Computed values

Calculations on the aqueous cleavage of the Zr-N bond of Zr(OH)3-NH2 (a cluster model of the oxidised surface of a nitride of Zr) by HF2⁻ (3 further explicit waters, etchant at 1 mol/L, a path on which the metal first binds the new group) with PBE0-D3(BJ)/SMD//B3LYP-D4 (remark: this method missed its lab check; the change with temperature is unreliable; the metal has fewer neighbors than in many solids, so may react far more easily than its film; the metal may hold too few waters; ωB97M-V's barriers on metals are below measured ones) yield a log10(k_Eyring/s⁻¹) per bond at 80 °C with 1 mol/L etchant of 6.4.

With rev-vdW-DF2, we obtain for Ge-doped Ru(0001) (one substitutional Ge in the topmost layer) (remark: this method missed its lab check on pure metals) a substitutional formation energy E_form (Ge supplied by solid germanium, Ru removed to solid ruthenium) of -1.51 eV and a segregation energy relative to the equivalent site 4.2 Å below the surface (negative if this site is favored) of -1.82 eV.

With ωB97M-V//ωB97X-D3(BJ), we obtain for the gas-phase dissociation SO2Br2⁻ → SOBr2⁻ + O (remark: not checked against measurements) a dissociation energy at 0 K of 4.41 eV.

With LAK with a full core hole on r2SCAN geometries, we obtain for an O atom (neighbours Ga at 1.89 Å (which has 4 O), Ga at 1.92 Å (4 O), In at 2.20 Å (5 O), Zn at 2.20 Å (5 O); 2.54 Å from the defect) at an O vacancy (charge +2; the missing O was bonded to 3 In and 1 Ga; nearest metals Ga at 2.2 Å, In at 2.2 Å, In at 2.3 Å, In at 2.6 Å and Ga at 3.4 Å) in amorphous InGaZnO4 (smeared by 1 eV, energy axis anchored to the peak position measured for ZnO) (remark: not checked against measurements; a learned potential made the glass) a σ_peak (O K-edge absorption, 1st of 4 peaks) of 1.09 Mb, a peak absorption cross section at the oxygen K edge (2nd peak out of 4) of 0.84 Mb, an absolute height of the 3rd of 4 oxygen K-edge absorption peaks of 0.56 Mb and a cross section at the 4th of 4 maxima in the O K-edge XANES of 0.46 Mb.

Calculations on one Pd atom on free-standing pristine monolayer 1T-ZrS2 with HSE06+rVV10 on r2SCAN+rVV10 geometries (remark: not checked against measurements; may not be converged) yield a permeation barrier across the sheet, referenced to the landing site of 2.78 eV.

With r2SCAN+rVV10, we obtain for SiMe3(NMe2) adsorbed on Si0.5Ge0.5(100)-(2×1), with one H on each dimer atom (coverage 0.82 per nm², intact) (remark: not checked against measurements; one random arrangement of the alloy) an adsorbate binding energy E_b (more negative = stronger binding) of -0.47 eV.

With ωB97M-V//r2SCAN+rVV10, we obtain for HF on a GaN(0001) slab with NH2 on three out of four top Ga atoms and NH3 on the others (coverage 0.95 per nm², reacted: split into F (on Ga) and H (on N), 1 F-H bond opened) (remark: not checked against measurements; the slab has an unscreened polarization field; other products may be lower) an energy of reactive adsorption from the gas phase, negative for exothermic adsorption of -1.32 eV.

With LAK on r2SCAN geometries, we obtain for a Ga atom (bonded to 4 O; 3.08 Å from the defect) at interstitial H (charge -1; as a hydroxyl; nearest metals Ga at 2.4 Å, In at 2.6 Å, Zn at 2.9 Å, Ga at 3.1 Å and Ga at 3.3 Å) in amorphous 1:1:2 indium-gallium-zinc oxide (remark: such values missed their lab check; a learned potential made the glass; metals trap two of the electrons, and in HSE06 such forms are almost never as stable as charge +1; includes a lasting rearrangement of the glass) a ⁷¹Ga C_Q of -11.3 MHz.

With r2SCAN ΔSCF, we obtain for an O atom (neighbours Ga at 1.82 Å (which has 4 O), Ga at 1.88 Å (5 O), Ga at 1.97 Å (6 O)) in amorphous Ga2O3 (quenched structure 2, no defects) (remark: not checked against measurements; a learned potential made the glass) an O 1s core-level binding energy shift relative to the O average in the defect-free film of 0.18 eV.

With r²SCAN, we obtain for an ordered alloy with Si on 1 of 8 As sites in GaAs in F-43m (neutral Ga8As7Si cell of symmetry F-43m, in tension along [111], other stresses relaxed) a Ga-As bond length (most elongated bond of this type) under a tensile strain of 12.5% of 2.706 Å, a Ga-As bond length (most elongated bond of this type) under a tensile strain of 15% of 2.791 Å, a Ga-As bond length (most elongated bond of this type) under a tensile strain of 16.6% of 2.856 Å, a Ga-As bond length (most elongated bond of this type) under a tensile strain of 17.5% of 2.900 Å, a Ga-As bond length (most elongated bond of this type) under a tensile strain of 18.8% of 2.968 Å and a Ga-As bond length (most elongated bond of this type) under a tensile strain of 20% of 3.042 Å.

With HSE06 ΔSCF on r2SCAN+rVV10 geometries, we obtain for a B atom (bonded to 3 Cl, and to N of the surface) of intact adsorbed BCl3 on Si(100)-(2×1), with one NH2 and one H on each dimer, and every NH2 on the same side of the row (coverage 0.85 per nm²) (remark: not checked against measurements) a XPS chemical shift of B 1s vs. B bonded to 3 Cl in BCl3(g) of -3.17 eV.

Calculations on tricarbonyl(trimethylenemethane)ruthenium adsorbed on a full inhibitor layer of butyl(dimethylamino)dimethylsilane (bound by SiMe2(nBu)(NMe2) + H* → SiC6H15* + C2H7N; 2.1 per nm²), less one molecule per cell, on a-SiO2 slab with 4.1 surface OH per nm² (1.45 nm² supercell) with r2SCAN+rVV10 (remark: one patch of a glass that a learned potential made; the slab has a lower form) yield a closest C···H contact, C of the molecule to H of the surface of 2.35 Å, a precursor Ru height relative to the top of the undisturbed layer (highest heavy atom) of -1.8 Å and a net Bader charge of the adsorbed molecule of 0.02 e.